First-principles data

## Au2Ge in Pmma, no spin
r2SCAN results
volume: 20 Å³ per atom